Calculated properties

hexagonal AuK₂ (P6/mmm) was studied in AM05, where its elastic constant C13 equals 6.10 GPa, its elastic constant C33 equals 29.52 GPa, its elastic constant C44 equals 2.74 GPa and its Poisson's ratio (Hill average) equals 0.430.

Within PET-OMat-S (machine-learned potential), rhombohedral Al₂Ta₂W₃ (R3̄m) (remark: without LO-TO splitting) is found to have a highest zone-center phonon of 307 cm-1.

cubic Cu₄MoRh (F4̄3m) was studied in WC, where its calculated band gap equals 0.00 eV.

tetragonal Cd₃InPd₁₈Ta₂ (I4mm) was studied in PET-OMAD-S (machine-learned potential) (remark: without LO-TO splitting), where its highest zone-center phonon equals 225 cm-1.

Within DFT-PBE, hexagonal Cr₃Ga₂Y (P6/mmm) is found to have a largest spin moment on one atom of 2.500 μB.

Within DFT-PBEsol, rhombohedral H₃Li₃O₃W (R3) (remark: doubtful) is found to have a hole mass (harmonic mean over directions) of 3.332 m_e.

Within revTPSS, Bi2RuAlO6 (R-3) (+1.5% biaxial strain in the (0001) plane) is found to have a magnetic moment of 0.10 μB/atom.

cubic Ba₂MnS₆U (Fm3̄m) (+0.5% [110] uniaxial strain) was studied in HISS, where its magnetic moment equals 0.50 μB/atom.